Simulation summary

crystal, system, method, remark, result
gaseous TaF4(OH), name: tetrafluoro(hydroxo)tantalum, binary-encounter-Bethe (BEB) theory on G0W0 levels//ωB97X-D3(BJ), not checked against measurements, electron collisional ionisation rate coefficient in a Maxwellian plasma with kT_e = 2 eV 3.1e-17 m³/s; electron collisional ionisation rate coefficient in a Maxwellian plasma with kT_e = 3 eV 5.1e-16 m³/s; electron collisional ionisation rate coefficient in a Maxwellian plasma with kT_e = 5 eV 5.8e-15 m³/s; electron collisional ionisation rate coefficient in a Maxwellian plasma with kT_e = 10 eV 4.5e-14 m³/s
gaseous RuHF3, name: trifluorohydridoruthenium, binary-encounter-Bethe (BEB) theory on G0W0 levels//ωB97X-D3(BJ), not checked against measurements; a ground state's spin is unsure, electron collisional ionisation rate coefficient in a Maxwellian plasma with kT_e = 2 eV 8.6e-17 m³/s; electron collisional ionisation rate coefficient in a Maxwellian plasma with kT_e = 3 eV 9e-16 m³/s; electron collisional ionisation rate coefficient in a Maxwellian plasma with kT_e = 5 eV 7.4e-15 m³/s; electron collisional ionisation rate coefficient in a Maxwellian plasma with kT_e = 10 eV 4.7e-14 m³/s
gaseous AlCl(OH)2, name: chlorodihydroxoaluminium, binary-encounter-Bethe (BEB) theory on G0W0 levels//ωB97X-D3(BJ), not checked against measurements, electron collisional ionisation rate coefficient in a Maxwellian plasma with kT_e = 2 eV 1.2e-16 m³/s; electron collisional ionisation rate coefficient in a Maxwellian plasma with kT_e = 3 eV 1.3e-15 m³/s; electron collisional ionisation rate coefficient in a Maxwellian plasma with kT_e = 5 eV 1e-14 m³/s; electron collisional ionisation rate coefficient in a Maxwellian plasma with kT_e = 10 eV 6e-14 m³/s
gaseous MoF5(NiPr2), name: (diisopropylamido)pentafluoromolybdenum, binary-encounter-Bethe (BEB) theory on Hartree-Fock orbitals with an ωB97M-V threshold, not checked against measurements, electron collisional ionisation rate coefficient in a Maxwellian plasma with kT_e = 2 eV 1.5e-16 m³/s; electron collisional ionisation rate coefficient in a Maxwellian plasma with kT_e = 3 eV 1.7e-15 m³/s; electron collisional ionisation rate coefficient in a Maxwellian plasma with kT_e = 5 eV 1.6e-14 m³/s; electron collisional ionisation rate coefficient in a Maxwellian plasma with kT_e = 10 eV 1.1e-13 m³/s
gaseous Ir(SiH3), name: (silyl)iridium, binary-encounter-Bethe (BEB) theory on Hartree-Fock orbitals with an ωB97M-V threshold, not checked against measurements, electron collisional ionisation rate coefficient in a Maxwellian plasma with kT_e = 2 eV 6.6e-16 m³/s; electron collisional ionisation rate coefficient in a Maxwellian plasma with kT_e = 3 eV 4.4e-15 m³/s; electron collisional ionisation rate coefficient in a Maxwellian plasma with kT_e = 5 eV 2.4e-14 m³/s
gaseous SeOF4, name: tetrafluorooxoselenium, binary-encounter-Bethe (BEB) theory on G0W0 levels//ωB97X-D3(BJ), not checked against measurements, electron collisional ionisation rate coefficient in a Maxwellian plasma with kT_e = 2 eV 2.2e-17 m³/s; electron collisional ionisation rate coefficient in a Maxwellian plasma with kT_e = 3 eV 3.6e-16 m³/s; electron collisional ionisation rate coefficient in a Maxwellian plasma with kT_e = 5 eV 4.2e-15 m³/s; electron collisional ionisation rate coefficient in a Maxwellian plasma with kT_e = 10 eV 3.5e-14 m³/s
gaseous TiCl4(py), name: tetrachloro(pyridine)titanium, binary-encounter-Bethe (BEB) theory on Hartree-Fock orbitals with an ωB97M-V threshold, not checked against measurements, electron collisional ionisation rate coefficient in a Maxwellian plasma with kT_e = 2 eV 4e-16 m³/s; electron collisional ionisation rate coefficient in a Maxwellian plasma with kT_e = 3 eV 4e-15 m³/s; electron collisional ionisation rate coefficient in a Maxwellian plasma with kT_e = 5 eV 3e-14 m³/s; electron collisional ionisation rate coefficient in a Maxwellian plasma with kT_e = 10 eV 1.7e-13 m³/s
gaseous BiCl, name: bismuth monochloride, binary-encounter-Bethe (BEB) theory on G0W0 levels//ωB97X-D3(BJ), not checked against measurements, electron collisional ionisation rate coefficient in a Maxwellian plasma with kT_e = 2 eV 6.4e-16 m³/s; electron collisional ionisation rate coefficient in a Maxwellian plasma with kT_e = 3 eV 4e-15 m³/s; electron collisional ionisation rate coefficient in a Maxwellian plasma with kT_e = 5 eV 2e-14 m³/s; electron collisional ionisation rate coefficient in a Maxwellian plasma with kT_e = 10 eV 8.2e-14 m³/s
gaseous GeCl4(PMe3), name: tetrachloro(trimethylphosphine)germanium, binary-encounter-Bethe (BEB) theory on G0W0 levels//ωB97X-D3(BJ), not checked against measurements, electron collisional ionisation rate coefficient in a Maxwellian plasma with kT_e = 2 eV 7.1e-16 m³/s; electron collisional ionisation rate coefficient in a Maxwellian plasma with kT_e = 3 eV 6.2e-15 m³/s; electron collisional ionisation rate coefficient in a Maxwellian plasma with kT_e = 5 eV 4.2e-14 m³/s; electron collisional ionisation rate coefficient in a Maxwellian plasma with kT_e = 10 eV 2.2e-13 m³/s
gaseous BF3(OH2), name: aquatrifluoroboron, binary-encounter-Bethe (BEB) theory on G0W0 levels//ωB97X-D3(BJ), not checked against measurements, electron collisional ionisation rate coefficient in a Maxwellian plasma with kT_e = 2 eV 1.7e-17 m³/s; electron collisional ionisation rate coefficient in a Maxwellian plasma with kT_e = 3 eV 3e-16 m³/s; electron collisional ionisation rate coefficient in a Maxwellian plasma with kT_e = 5 eV 3.6e-15 m³/s; electron collisional ionisation rate coefficient in a Maxwellian plasma with kT_e = 10 eV 3e-14 m³/s
gaseous ZnBr, name: zinc monobromide, binary-encounter-Bethe (BEB) theory on G0W0 levels//ωB97X-D3(BJ), not checked against measurements, electron collisional ionisation rate coefficient in a Maxwellian plasma with kT_e = 2 eV 4.2e-16 m³/s; electron collisional ionisation rate coefficient in a Maxwellian plasma with kT_e = 3 eV 2.9e-15 m³/s; electron collisional ionisation rate coefficient in a Maxwellian plasma with kT_e = 5 eV 1.6e-14 m³/s; electron collisional ionisation rate coefficient in a Maxwellian plasma with kT_e = 10 eV 6.8e-14 m³/s
gaseous LaOBr, name: bromooxolanthanum, binary-encounter-Bethe (BEB) theory on G0W0 levels//ωB97X-D3(BJ), not checked against measurements, electron collisional ionisation rate coefficient in a Maxwellian plasma with kT_e = 2 eV 8e-16 m³/s; electron collisional ionisation rate coefficient in a Maxwellian plasma with kT_e = 3 eV 5.3e-15 m³/s; electron collisional ionisation rate coefficient in a Maxwellian plasma with kT_e = 5 eV 2.7e-14 m³/s; electron collisional ionisation rate coefficient in a Maxwellian plasma with kT_e = 10 eV 1.1e-13 m³/s